Computed values

TASK on r²SCAN+rVV10 geometries gives a shorted capacitor of polar (Pca21) Hf0.5Zr0.5O2 (001) between Mo(110) electrodes (8 cation planes thick, ordered alloy, bcc Mo strained to fit the film, abrupt single-domain model, polarization counted from cubic fluorite, with 1/2 H added for each outermost cation at its top interface, at the bottom electrode) (remark: the same calculation in r2SCAN+rVV10 missed its lab check; includes any change in the interface's bonding) an n-type SBH difference between polarization states (away from minus toward the electrode) of 0.14 eV.